Formula & Case & Functional & Remark & Energy relative to the average of the two neighboring charge states (positive if this form is never stable) [eV] \\
\hline
amorphous ternary oxide containing indium and gallium in a mole ratio of 1 to 5 & O vacancy (charge +1; the missing O was bonded to 3 Ga; nearest metals Ga at 1.9 Å, Ga at 2.0 Å, Ga at 2.4 Å, Ga at 2.9 Å and In at 3.7 Å) & HSE06 & not checked against measurements; a learned potential made the glass & 1.62 \\
amorphous Ga2O3 & O vacancy holding one H (charge 0; as H on metal; the missing O was bonded to 3 Ga; nearest metals Ga at 2.0 Å, Ga at 2.1 Å, Ga at 2.1 Å, Ga at 3.0 Å and Ga at 3.2 Å) & HSE06 & not checked against measurements; a learned potential made the glass & 0.86 \\